Computed values

crystal; symmetry; theory; magnetic moment [μB/atom]
copper beryllium aluminum telluride CuBe₂AlTe₄; I4̄; r2SCAN; 0.00
BeGeN₂; Pna2₁; r2SCAN+rVV10; 0.00
Sr3PdH4O; P4/mmm; r2SCAN+rVV10; 0.00
Rb2Si4O9; P-1; r2SCAN0; 0.00
MgSb₂I₂; R3̄m; r2SCAN+rVV10; 0.00
cesium lithium fluoride Cs₃LiF₄; R3̄c; r2SCAN+rVV10; 0.00
copper thallium sulfide Cu₇TlS; P4/nmm; r2SCAN+rVV10; 0.00
nickel oxide Ni₅O₈; C2/m; r2SCAN+U; 0.00
CsTlCu2Ge2Se6; P4cc; HSE06; 0.00
Ta3GaAl; Cmmm; r2SCAN+rVV10; 0.00
Co₂NiPt intermetallic; P4₂/mmc; r2SCAN; 1.30
full-Heusler Ru₂TiAl; -; r2SCAN; 0.00